| compound | system | method | remark | electronic free energy relative to AbBcA BaCcB stacking with 3×10¹³ electrons per cm² [meV per unit cell] |
|---|---|---|---|---|
| a bilayer of α-In2Se3-type In2S3 (fourfold side up) on α-In2Se3-type In2S3 (fourfold side down) midway between AbBcA BaCcB and AbBcA CbAaC stacking | sites lettered from the bottom, anions in capitals, doped by two symmetric gates, carriers at 300 K, atoms held fixed | DFT-LDA | not checked against measurements | 22.31 |